{"compound": "WSnS2Te2", "space_group": "Cm", "method": "rev-vdW-DF2", "density of states within about 0.4 eV of the Fermi level [states/eV per atom]": 0.424}